Mn$_2$Rh$_2$Sb in P4/nmm | GGA-PBEsol | shear modulus G: 50 GPa | E: 132 GPa
MnGa3 in P42/mnm | r2SCAN meta-GGA | bulk modulus B$_0$: 81 GPa
GaAl$_3$Sb$_2$As$_2$ in P$\bar{4}$m2 | HSE06 with spin-orbit coupling | calculated E$_g$: 1.3 eV
LiTl5Ag4S10 in I-4 | r2SCAN+rVV10 | mass density: 5.95 g/cm^3 | energy above the convex hull of competing phases: 17 meV/atom | energy of cohesion: 3.15 eV atom⁻¹
Rh$_3$PtGe$_4$ (0 1 1) surface in Pm, slab: large | r2SCAN meta-GGA | r2SCAN-calculated hydrogen adsorption energy ΔE_H: -0.33 eV
KCr$_{21}$S$_{36}$ in P$\bar{3}$m1 | r2SCAN meta-GGA (remark: the magnetic order is undecided) | largest atom-resolved magnetic moment: 2.77 Bohr magnetons | magnetization: 0.53 T | modulus of the electron spin polarization P(E$_F$): 100 % | ferromagnetic stabilization energy relative to the lowest competing magnetic order: 0.0 meV per magnetic atom
W$_3$SeS$_5$ in C2/m | HSE06+D3 | net magnetic moment μ: 0.0 μB per atom
CsCo$_3$InSn$_4$ in P6/mmm | r2SCAN+rVV10 | calculated E$_g$: 0.0 eV
NbNi$_2$Te$_2$ in Pnma | r2SCAN+rVV10 | bulk modulus B$_0$: 53 GPa
Co$_3$Ga$_2$Ge$_2$ in Cmmm | r2SCAN meta-GGA | largest atom-resolved magnetic moment: 0.74 Bohr magnetons | magnetization: 0.09 T | modulus of the electron spin polarization P(E$_F$): 4 %
RbBe$_2$ScAl$_6$V$_2$O$_{18}$ in R$\bar{3}$m | r2SCAN meta-GGA | shear modulus G: 42 GPa | E: 104 GPa
Ba$_2$Nb$_7$O$_6$N$_4$ in I4/mmm | r2SCAN meta-GGA | bulk modulus B$_0$: 183 GPa
GdBi$_{10}$CrGe$_{12}$Te$_{36}$ in C2 | r2SCAN+rVV10 | shear modulus G: 13 GPa | E: 33 GPa
β-UO2(SO4) in P21/c | r2SCAN meta-GGA | mass density: 4.72 g/cm^3 | energy above the convex hull of competing phases: 27 meV/atom | energy of cohesion: 5.52 eV atom⁻¹; vs experimental value: UO2(SO4) (phase not stated): density 5.24 g/cm³
AcTe$_3$ in Cmcm | vdW-DF-cx | net magnetic moment μ: 0.0 μB per atom
Hf$_9$GaGe$_4$ in I4/mcm | r2SCAN meta-GGA | mass density: 12.15 g/cm^3 | energy above the convex hull of competing phases: 48 meV/atom | energy of cohesion: 6.05 eV atom⁻¹ | N(E$_F$): 0.73 per eV per atom
inverse perovskite Ba3PbO in Pm-3m | r2SCAN+rVV10 | mass density: 6.50 g/cm^3 | energy above the convex hull of competing phases: -67 meV/atom | energy of cohesion: 4.17 eV atom⁻¹ | N(E$_F$): 0.02 per eV per atom
CoAl$_3$ (3 1 $\bar{1}$) surface in C2/m, spin-restricted | r2SCAN meta-GGA | surface energy σ: 1.7 J/m^2
LiCuSiS3 in P21, (100) surface, against: water | r2SCAN+rVV10 | ionization potential (semilocal DFT): 5.12 eV | depth of the conduction band minimum below the vacuum level in semilocal DFT: 2.95 eV
KNbO$_2$ in R3m | the study of doping limits (r2SCAN, against HSE06's band edges) | lowest Fermi level attainable by p-type doping, referenced to the VBM: -1.80 eV
KCa$_2$Zn$_2$C$_6$Cl in P3m1 | r2SCAN+rVV10 | mass density: 2.96 g/cm^3 | energy above the convex hull of competing phases: 53 meV/atom | energy of cohesion: 5.17 eV atom⁻¹ | N(E$_F$): 0.32 per eV per atom
CaY$_2$Te$_4$ in R$\bar{3}$m, point defect $\mathrm{V_{Y}}^{×}$ | r2SCAN+rVV10 | M$_{tot}$(with vacancy) − M$_{tot}$(pristine): 2.94 Bohr magnetons
NaCd$_{30}$MoTe$_{24}$Se$_8$ in Cmm2 | r2SCAN+rVV10 | shear modulus G: 13 GPa | E: 34 GPa
Ca$_5$Pt$_2$ in R$\bar{3}$m | r2SCAN meta-GGA | calculated E$_g$: 0.0 eV
Sm2(O2)(SeO3)2·2H2O in P21/c | r2SCAN+rVV10 | bulk modulus B$_0$: 35 GPa
La$_2$SiC in I$\bar{4}$2d | r2SCAN meta-GGA | calculated E$_g$: 0.0 eV
CsScS$_2$ in R$\bar{3}$m | r2SCAN+rVV10 | mass density: 3.94 g/cm^3 | energy of cohesion: 4.80 eV atom⁻¹
Na$_6$WN$_4$ in P4$_2$/nmc | r2SCAN meta-GGA | bulk modulus B$_0$: 59 GPa
Ti6Ru6OsAl in R-3 | r2SCAN meta-GGA | shear modulus G: 121 GPa | E: 310 GPa
Hf6Zr2Si7S3 in Cmcm | r2SCAN meta-GGA | formation enthalpy: -1.1 eV atom⁻¹
Ca4Se3S in Pm-3m | r2SCAN+rVV10 | donor level depth E$_C$ − E$_D$ (hydrogenic model): 66.2 meV | donor Bohr radius: 9.8 angstrom | effective static dielectric constant seen by a point charge: 11.1
Zr2O(AsO4)2 in C2/m, neutral O vacancy, O-rich | r2SCAN meta-GGA | formation enthalpy: 2.4 eV